Simulation summary

Task: estimate the LDA result for BaAl2HfO6 (space group P4/mmm).
Answer: computed band gap 1.94 eV